{"formula": "In-Ga-Zn oxide (amorphous, 2:3:1 metal atomic ratio)", "case": "Ga atom (bonded to 4 O; 2.50 Å from the defect) at interstitial H (charge -1; as a hydroxyl; nearest metals Ga at 2.5 Å, In at 2.5 Å, Ga at 2.6 Å, Ga at 3.0 Å and Ga at 3.0 Å)", "xc": "r²SCAN", "remark": "such values missed their lab check; a learned potential made the glass; it may ionize in a larger cell; metals trap two of the electrons, and in HSE06 such forms are almost never as stable as charge +1", "quadrupole coupling C_Q of ⁷¹Ga [MHz]": 21.8, "field-gradient asymmetry η": 0.24}
{"formula": "amorphous InGaZnO4 of low density (5.53 g/cm³)", "case": "Ga atom (bonded to 4 O at 1.82 to 1.86 Å), defect-free, quenched sample 2", "xc": "r²SCAN with semicore states", "remark": "such values missed their lab check; a learned potential made the glass; the sign means little, as η is near 1", "quadrupole coupling C_Q of ⁷¹Ga [MHz]": -13.4}
{"formula": "amorphous Ga2O3", "case": "Ga atom (bonded to 4 O; to 5 O without the defect; 2.97 Å from the defect) at an O vacancy (charge +2; the missing O was bonded to 3 Ga; nearest metals Ga at 2.0 Å, Ga at 2.1 Å, Ga at 2.7 Å, Ga at 3.0 Å and Ga at 3.0 Å)", "xc": "LAK on r²SCAN geometries", "remark": "such values missed their lab check; a learned potential made the glass", "quadrupole coupling C_Q of ⁷¹Ga [MHz]": 18.4}
{"formula": "amorphous Ga-Zn oxide (Ga:Zn = 1:2)", "case": "Ga atom (bonded to 4 O at 1.83 to 1.86 Å), defect-free, quenched sample 1", "xc": "LAK on r²SCAN geometries", "remark": "such values missed their lab check; a learned potential made the glass", "quadrupole coupling C_Q of ⁷¹Ga [MHz]": 6.2}
{"formula": "In-Ga-Zn oxide (amorphous, 1:3:2 metal atomic ratio)", "case": "Ga atom (bonded to 4 O at 1.80 to 1.84 Å), defect-free, melt-quenched sample 1", "xc": "r²SCAN", "remark": "such values missed their lab check; a learned potential made the glass", "quadrupole coupling C_Q of ⁷¹Ga [MHz]": 8.7, "field-gradient asymmetry η": 0.82}
{"formula": "In-Ga-Zn oxide (amorphous, 2:2:1 metal atomic ratio)", "case": "Ga atom (bonded to 4 O; to 5 O without the defect; 3.85 Å from the defect) at interstitial H (charge +1; as a hydroxyl; nearest metals Ga at 2.3 Å, Ga at 2.4 Å, Ga at 2.6 Å, Zn at 2.7 Å and In at 2.7 Å)", "xc": "HSE06 on r²SCAN geometries", "remark": "such values missed their lab check; a learned potential made the glass; the sign means little, as η is near 1", "quadrupole coupling C_Q of ⁷¹Ga [MHz]": 15.1}
{"formula": "amorphous indium gallium oxide with an atomic In:Ga ratio of 1:2", "case": "Ga atom (bonded to 4 O; 3.15 Å from the defect) at an O vacancy (charge 0; the missing O was bonded to 1 In and 3 Ga; nearest metals In at 1.8 Å, Ga at 1.9 Å, Ga at 2.3 Å, Ga at 2.3 Å and Ga at 3.2 Å)", "xc": "r²SCAN", "remark": "such values missed their lab check; a learned potential made the glass", "quadrupole coupling C_Q of ⁷¹Ga [MHz]": 13.1, "field-gradient asymmetry η": 0.62}
{"formula": "amorphous indium gallium oxide with an atomic In:Ga ratio of 3:1", "case": "Ga atom (bonded to 4 O; 3.90 Å from the defect) at an O vacancy holding one H (charge -1; as H on metal; the missing O was bonded to 3 In and 1 Ga; nearest metals Ga at 1.3 Å, In at 1.7 Å, In at 2.6 Å, In at 2.6 Å and In at 3.7 Å)", "xc": "HSE06 on r²SCAN geometries", "remark": "such values missed their lab check; a learned potential made the glass; metals trap two of the electrons, and in HSE06 such forms are almost never as stable as charge +1", "quadrupole coupling C_Q of ⁷¹Ga [MHz]": -14.8}
{"formula": "In-Ga-Zn oxide (amorphous, 3:2:1 metal atomic ratio)", "case": "Ga atom (bonded to 6 O; 3.31 Å from the defect) at interstitial H (charge -1; as H on metal; nearest metals Ga at 1.6 Å, In at 2.5 Å, In at 2.7 Å, Ga at 3.2 Å and Ga at 3.3 Å)", "xc": "HSE06 on r²SCAN geometries", "remark": "such values missed their lab check; a learned potential made the glass; usually not the lowest form at this charge; includes a lasting rearrangement of the glass", "quadrupole coupling C_Q of ⁷¹Ga [MHz]": 10.1}
{"formula": "amorphous indium gallium oxide with an atomic In:Ga ratio of 1:1", "case": "Ga atom (with a share of the trapped electrons; neighbours O at 1.86, 1.88 and 1.97 Å; nearest metal Ga at 2.58 Å; 1.53 Å from the defect) at an O vacancy (charge 0; the missing O was bonded to 1 In and 2 Ga; nearest metals Ga at 1.5 Å, Ga at 1.6 Å, In at 2.3 Å, In at 3.5 Å and Ga at 3.6 Å)", "xc": "LAK on r²SCAN geometries", "remark": "such values missed their lab check; a learned potential made the glass; includes a lasting rearrangement of the glass", "quadrupole coupling C_Q of ⁷¹Ga [MHz]": 24.6, "field-gradient asymmetry η": 0.46}
{"formula": "In-Ga-Zn oxide (amorphous, 2:1:1 metal atomic ratio)", "case": "Ga atom (bonded to 4 O at 1.80 to 1.90 Å), defect-free, melt-quenched sample 3", "xc": "LAK on r²SCAN geometries", "remark": "such values missed their lab check; a learned potential made the glass", "quadrupole coupling C_Q of ⁷¹Ga [MHz]": 17.4}
{"formula": "amorphous In-Ga-Zn oxide (In:Ga:Zn = 1:2:1)", "case": "Ga atom (bonded to 5 O; 2.38 Å from the defect) at interstitial H (charge +1; as a hydroxyl; nearest metals Ga at 2.4 Å, Ga at 2.4 Å, Zn at 2.4 Å, Ga at 2.7 Å and Zn at 2.9 Å)", "xc": "LAK on r²SCAN geometries", "remark": "such values missed their lab check; a learned potential made the glass; the sign means little, as η is near 1", "quadrupole coupling C_Q of ⁷¹Ga [MHz]": -13.0}